{"formula": "bare β-Si3N4(0001)", "case": "C atom (bonded to 2 F and 2 C; C-F 1.31 to 1.42 Å, C-C 1.57 Å) of intact adsorbed octafluorocyclobutane, coverage 0.67 per nm²", "xc": "r²SCAN ΔSCF on r²SCAN+rVV10 geometries", "remark": "not checked against measurements; the surface is metastable, as it has a lower form; at best metastable, as a reacted form is lower", "initial-state part of the C 1s shift (relative to C bonded to 2 F and 2 C in gaseous C4F8) [eV]": 1.27}
{"formula": "low quartz (O2Si)", "case": "C–Na defect pair (C_O–Na_i), lowest-energy structure taken separately for each charge", "xc": "DD-r²SCAN", "remark": "the supercell may bias an open shell's anisotropy; not checked against measurements", "lowest eigenvalue of the elastic dipole tensor in charge state 0 (positive for lattice expansion) [eV]": 1.8, "second-largest principal component of the elastic dipole tensor for charge state 0 (positive if the defect expands the lattice) [eV]": 4.7, "largest eigenvalue of the defect force-dipole tensor at charge 0 (positive when the defect expands the lattice) [eV]": 9.7}
{"formula": "monoclinic HfO2", "sg": "P21/c", "case": "N on O's site next to Sr on Hf's site, charge +3, on the O site with 3 Hf at 2.04 to 2.14 Å, atom: O with 1 N at 1.27 Å, 2 Hf at 2.24 to 2.63 Å and 1 Sr at 2.40 Å, 1.3 Å from the defect", "xc": "HSE06 ΔSCF on r²SCAN geometries", "remark": "such values missed their lab check", "O 1s core-level shift relative to the same site in the perfect crystal [eV]": 5.03, "O 1s core-level binding energy shift relative to the average over O sites in the perfect crystal [eV]": 4.77}
{"formula": "bilayer GaSe-structure Ga2SeTe in AbbA BaaB stacking with Te faces meeting at the interface (Se-Ga-Ga-Te below, Te-Ga-Ga-Se above)", "case": "stacking sequence read from the bottom up, capital letters denote anions", "xc": "rev-vdW-DF2", "remark": "not checked against measurements; sensitive to the choice of valence shells", "vdW gap d_vdW (atomic plane to atomic plane) [Å]": 3.470}